Computed values

We ran ωB97M-V/SMD//B3LYP-D4 on the reaction H2O2 + Ti(NH2)3(NHTi(NH2)3) → Ti(NH2)4 + Ti(NH2)3(OOH) in aqueous solution (purely implicit solvation in pure water, undissociated molecules at 1 M) (remark: checked against only a few measurements) and found that its ΔG_rxn at 25 °C is -24.9 kJ/mol and its electronic energy of reaction is -13.0 kJ/mol. We ran LC-ωPBE-D3(BJ)/SMD//B3LYP-D4 on Br2 + GaCl2(PH2)(H2O) → PH2Br + GaBrCl2(H2O) (in water) (purely implicit solvation in pure water, undissociated molecules at 1 M) (remark: checked against only a few measurements) and found that its ΔG_rxn at 25 °C is -192.0 kJ/mol. When HCl + SiF3(NHSiH3) → SiF3Cl + SiH3(NH2) (in water) (purely implicit solvation in pure water, undissociated molecules at 1 M) is calculated with PBE0-D3(BJ)/SMD//B3LYP-D4 (remark: checked against only a few measurements), the ΔG_rxn at 25 °C is -0.5 kJ/mol. We ran ωB97M-V/SMD//B3LYP-D4 on HF + SiHF3 → SiF4 + H2 (in water) (purely implicit solvation in pure water, undissociated molecules at 1 M) (remark: checked against only a few measurements; the continuum hydrates HF too weakly) and found that its ΔG_rxn at 25 °C is -96.7 kJ/mol and its electronic energy of reaction is -92.7 kJ/mol. When the reaction H2O2 + Si(OH)3(OAl(OH)2(H2O)) → Al(OH)2(OOH)(H2O) + Si(OH)4 in aqueous solution (purely implicit solvation in pure water, undissociated molecules at 1 M) is calculated with r2SCAN-D4/SMD//B3LYP-D4 (remark: checked against only a few measurements), the ΔG_rxn at 25 °C is 30.9 kJ/mol. When H2O + Zr(OH)3(OZrF3) → ZrF3(OH) + Zr(OH)4 (in water) (purely implicit solvation in pure water, undissociated molecules at 1 M) is calculated with LC-ωPBE-D3(BJ)/SMD//B3LYP-D4 (remark: checked against only a few measurements), the ΔG_rxn at 25 °C is 10.4 kJ/mol. We ran ωB97M-V/C-PCM//B3LYP-D4 on the aqueous reaction H2O2 + H10OSi5 (SMILES O[SiH]1[SiH2][SiH2][SiH2][SiH2]1) → H2O + H10O2Si5 (SMILES O[SiH]1O[SiH2][SiH2][SiH2][SiH2]1) (purely implicit solvation in pure water, undissociated molecules at 1 M) (remark: checked against only a few measurements) and found that its ΔG_rxn at 25 °C is -526.8 kJ/mol. When the formation of Ti(OH)3(OS(O)2(OH)) and Ti(OH)3(NH2) from Ti(OH)3(NHTi(OH)3) and H2SO4 in water (purely implicit solvation in pure water, undissociated molecules at 1 M) is calculated with ωB97M-V/SMD//B3LYP-D4 (remark: checked against only a few measurements), the ΔG_rxn at 25 °C is -97.6 kJ/mol and the electronic energy of reaction is -90.7 kJ/mol. When the aqueous reaction H2O2 + H10Si5 (SMILES [SiH2]1[SiH2][SiH2][SiH2][SiH2]1) → H2O + H10OSi5 (SMILES O1[SiH2][SiH2][SiH2][SiH2][SiH2]1) (purely implicit solvation in pure water, undissociated molecules at 1 M) is calculated with DLPNO-CCSD(T)/CBS//B3LYP-D4 plus ωB97M-V/SMD solvation (remark: checked against only a few measurements), the ΔG_rxn at 25 °C is -494.4 kJ/mol. We ran DLPNO-CCSD(T)/CBS//B3LYP-D4 plus ωB97M-V/SMD solvation on H2O2 + Ge(SiH3)2(OSiH3)2 → H2O + Ge(SiH3)(OSiH3)3 (in water) (purely implicit solvation in pure water, undissociated molecules at 1 M) (remark: checked against only a few measurements) and found that its ΔG_rxn at 25 °C is -465.0 kJ/mol. We ran PBE0-D3(BJ)/SMD//B3LYP-D4 on CH3C(O)OOH + Ge(SiH3)3(OSiH3) → CH3COOH + Ge(SiH3)2(OSiH3)2 (in water) (purely implicit solvation in pure water, undissociated molecules at 1 M) (remark: checked against only a few measurements) and found that its ΔG_rxn at 25 °C is -416.9 kJ/mol. When the aqueous reaction HCl + In(OH)2(OInF2(H2O))(H2O) → InF2Cl(H2O) + In(OH)3(H2O) (undissociated molecules at 1 mol/L in pure water, no explicit solvent) is calculated with ωB97M-V/C-PCM//B3LYP-D4 (remark: checked against only a few measurements), the ΔG_rxn at 25 °C is -34.2 kJ/mol. When the aqueous reaction Si(OH)3(OCH2CH3) + H2O → CH3CH2OH + Si(OH)4 (undissociated molecules at 1 mol/L in pure water, no explicit solvent) is calculated with ωB97M-V/SMD//B3LYP-D4 (remark: checked against only a few measurements), the ΔG_rxn at 25 °C is -9.4 kJ/mol and the electronic energy of reaction is 1.7 kJ/mol. We ran PBE0-D3(BJ)/SMD//B3LYP-D4 on CH3C(O)OOH + Si(OH)3(CH2SiH3) → CH3COOH + Si(OH)3(OCH2SiH3) (in water) (purely implicit solvation in pure water, undissociated molecules at 1 M) (remark: checked against only a few measurements) and found that its ΔG_rxn at 25 °C is -300.4 kJ/mol. When Si(OH)2(OSiH3)(CH2CH2CH2NH2) + H2O → Si(OH)3(CH2CH2CH2NH2) + SiH3(OH) (in water) (purely implicit solvation in pure water, undissociated molecules at 1 M) is calculated with ωB97M-V/SMD//B3LYP-D4 (remark: checked against only a few measurements), the ΔG_rxn at 25 °C is 8.7 kJ/mol and the electronic energy of reaction is 21.8 kJ/mol. When HF + Si(OH)2(OSiH3)(CH2SiH3) → SiH3(OH) + SiF(OH)2(CH2SiH3) (in water) (purely implicit solvation in pure water, undissociated molecules at 1 M) is calculated with LC-ωPBE-D3(BJ)/SMD//B3LYP-D4 (remark: checked against only a few measurements; the continuum hydrates HF too weakly), the ΔG_rxn at 25 °C is -28.5 kJ/mol.